Q: What does ωB97X-D3(BJ) give for gaseous BMe3(NHMe2) (name: (dimethylamine)trimethylboron)?
A: The center-to-ligand B-C separation is 1.628 Å, the B–N distance is 1.707 Å, the minimum C-B-C angle is 111 degrees, the θ_max(C–B–C) is 113 degrees, the C-B-N bond angle (min.) is 105 degrees and the max. bond angle C-B-N is 108 degrees.

Q: What does ωB97X-D3(BJ) give for the product-side complex on the gas-phase ligand-exchange pathway from Sn(CH3)4 + BH3 to SnH(CH3)3 + BH2CH3 (spin-zero state)?
A: The B-C bond distance (bond that forms during the reaction) is 1.61 Å and the Mayer bond order (MBO) of the B–C bond created during the reaction is 1.13.